When InAl5As3P3 (space group P3m1) is calculated with DFT-LDA, the volume is 21.9 Å³/atom. We ran GGA-PBEsol on KAuH3 (space group I4/mmm) and found that its lowest optical phonon at the zone centre (negative if imaginary) is 57.30 cm⁻¹, its mean electronic relative permittivity is 9.551 and its long-wavelength refractive index (mean over directions) is 3.091. We ran rVV10 on MoPd12 (space group Im-3) and found that its density of states within about 0.4 eV of the Fermi level is 1.162 states/eV per atom. We ran MACE-MPA-0 (machine-learned potential) on Y5Pt4 (space group C2/m) and found that its bulk modulus is 77 GPa. When Co3CuAl4 (space group P3m1) is calculated with PBEsol+SOC, the density of states within about 0.2 eV of the Fermi level is 0.854 states/eV per atom, the largest spin moment on one atom is 1.388 μB and the largest orbital moment on one atom, in size is 0.073 μB. When Ta2NbTe4 (space group Pm) is calculated with optPBE-vdW, the formation energy is -0.30 eV/atom. When COSe (space group R3m) (using the COS cell parameters) is calculated with PBEsol+D3(BJ) (remark: doubtful), the mean electron effective mass is 1.69 m_e. When MgZrAu (space group P4/nmm) is calculated with r²SCAN, the bulk modulus is 76 GPa. When Mg2Cu3SbO6 (space group R-3c) (ε_biax = -0.8% in the (10-10) plane) is calculated with MACE-MPA-0+D3(BJ) (machine-learned potential), the volume is 11.9 Å³/atom. When Ga3AlPAs3 (space group Pmm2) is calculated with r2SCAN+SOC, the volume is 22.1 Å³/atom. When Sc3In2N5 (space group Immm) (-1.5% biaxial strain in the (100) plane) is calculated with GGA-PBEsol, the volume is 11.5 Å³/atom. We ran HSE on MoPt2Se5Te (space group Cm) ([010] axis strained by +1.5%, remaining dimensions unchanged) and found that its calculated band gap is 0.51 eV. When Cd5S4Se (space group R3m) (ε_biax = -1% in the (0001) plane) is calculated with r²SCAN, the lattice constant a is 4.153 Å, the lattice constant c is 51.89 Å, the density is 4.945 g/cm³, the mean distance to the nearest neighbour is 2.550 Å, the shortest distance from S to its first shell of neighbours is 2.536 Å and the longest distance from S to its first shell of neighbours is 2.547 Å. We ran GGA-PBEsol on InB3NP3 (space group Pm) (under an applied pressure of 6 GPa) and found that its reflectance at 589 nm is 39.95 %, its refractive index at 193 nm is 1.611 and its extinction coefficient at 193 nm is 2.332. We ran PET-OMat-S (machine-learned potential) on Sn3Si3N8 (space group R3) and found that its lowest optical phonon at the zone centre (negative if imaginary) is 113.0 cm⁻¹. We ran r2SCAN+D3(BJ) on Hf2NbS5Te (space group Cm) (-1.5% uniaxial strain along [100], other dimensions held) and found that its mean distance to the nearest neighbour is 2.529 Å, its shortest distance from S to its first shell of neighbours is 2.480 Å and its longest distance from S to its first shell of neighbours is 2.541 Å. When CBr3F3Ge (space group C2/m) (under an applied pressure of 2 GPa) is calculated with optB88-vdW, the hole mass (harmonic mean over directions) is 1.686 m_e. When Nb5Pb (space group Cmmm) (ε_biax = +1% in the (010) plane) is calculated with HSE, the volume is 18.8 Å³/atom. When scandium digermanide (ScGe2) (space group Cmcm) (ε_biax = -0.8% in the (001) plane) is calculated with HISS, the volume is 17.9 Å³/atom. We ran DFT-LDA on Pt3Ni4Sn (space group C2/m) and found that its density of states within about 0.2 eV of the Fermi level is 1.379 states/eV per atom. When Ca2GeSe4 (space group Cmmm) (using the Ca2SnSe4 cell parameters) is calculated with HSE, the onset of strong absorption (10 per μm) is 1.975 eV, the reflectance at 589 nm is 21.65 %, the refractive index at 589 nm is 2.592, the extinction coefficient at 589 nm is 0.575, the refractive index at 193 nm is 2.221 and the extinction coefficient at 193 nm is 1.986. When Au2GaGe2 (space group Cmc2_1) is calculated with GGA-PBEsol, the formation energy is -0.03 eV/atom. When Ag2Cu4Pt (space group Imm2) (+1.2% uniaxial strain along [100]) is calculated with r²SCAN, the lattice constant a is 2.795 Å, the lattice constant b is 3.557 Å, the lattice constant c is 19.46 Å, the density is 11.42 g/cm³, the mean distance to the nearest neighbour is 2.579 Å and the shortest distance from Ag to its first shell of neighbours is 2.657 Å. We ran HISS on C10H8N2S2 (space group P2_1/c) (under an applied pressure of 3 GPa) and found that its calculated band gap is 3.65 eV. We ran HSE on NaAu3HfTe4 (space group P-43m) (ε_biax = +3.6% in the (001) plane) and found that its density is 7.441 g/cm³, its mean distance to the nearest neighbour is 2.791 Å, its shortest distance from Te to its first shell of neighbours is 2.725 Å, its longest distance from Te to its first shell of neighbours is 3.019 Å and its strain normal to the (001) plane is -3.648 %. When CIN (space group P4/nmm) (using the CBrN cell parameters) is calculated with HSE06+D3, the calculated smallest direct gap is 5.737 eV and the hole mass (harmonic mean over directions) is 1.393 m_e. We ran GGA-PBEsol on NiAs-type PtBi (space group P63/mmc) and found that its density of states within about 0.2 eV of the Fermi level is 0.468 states/eV per atom, its mean Fermi velocity is 8.936 10⁵ m/s, its shear modulus (Hill average) is 34.19 GPa, its Young's modulus (Hill average) is 93.86 GPa, its elastic constant C11 is 157.2 GPa and its elastic constant C12 is 108.4 GPa. When TiTa2SnS8 (space group P2/m) (using the TiTa2VS8 cell parameters) is calculated with r2SCAN+D3(BJ), the density of states within about 0.4 eV of the Fermi level is 0.368 states/eV per atom, the shear modulus (Hill average) is 34.54 GPa, the Young's modulus (Hill average) is 86.92 GPa and the Poisson's ratio (Hill average) is 0.258. When MgPb3S4 (space group C2/m) (ε_biax = -1% in the (001) plane) is calculated with HSE, the volume is 24.1 Å³/atom. We ran GGA-PBEsol on Mn2Ga2Si (space group P-3m1) (-3% biaxial strain in the (0001) plane) and found that its calculated band gap is 0.00 eV. We ran SevenNet-l3i5 (machine-learned potential) on Rb2MnI6 (space group Fm-3m) and found that its formation energy is -0.96 eV/atom. When CaAs4 (space group P2_1/c) is calculated with GGA-PBEsol, the bulk modulus is 41 GPa.